{"formula": "reaction Ru(C6H6)(chd)* + O* → Ru(C6H6)* + cyclo[CH(O)CH2CH2CHCHCH]* on Ru(0001) precovered with 7.5 O per nm²", "case": "1.59 nm² cell, chd: 1,3-cyclohexadiene", "xc": "optB88-vdW//rev-vdW-DF2", "remark": "the same calculation in rev-vdW-DF2 missed its lab check on clean surfaces' barriers; only an estimate, as no saddle converged", "E_act vs. separately adsorbed reactants [eV]": 4.37}
{"formula": "*CCHCHC + *O → *CCHCC + *OH on Mo(110)", "xc": "r²SCAN+rVV10//rev-vdW-DF2", "remark": "the same calculation in rev-vdW-DF2 missed its lab check", "E_act vs. separately adsorbed reactants [eV]": 2.37}